At the ωB97M-V//PBE0-D3(BJ) level, the gas-phase reaction YCp3 → YCp2 + Cp (remark: not checked against measurements) shows a bond dissociation enthalpy (BDE) at 298 K of 410.6 kJ mol⁻¹, a Gibbs free energy of reaction at 298 K and 1 bar of 343 kJ mol⁻¹, a Gibbs free energy of reaction at 500 K and 1 bar of 297 kJ mol⁻¹ and a Gibbs free energy of reaction at 700 K and 1 bar of 253 kJ mol⁻¹.